Cr<sub>2</sub>CuNiO<sub>8</sub> (P-1, No. 2) by hybrid DFT (HSE06) => narrowing of the HSE06 gap on aligning the spins 0.24 eV, HSE06 gap with parallel spins 2.61 eV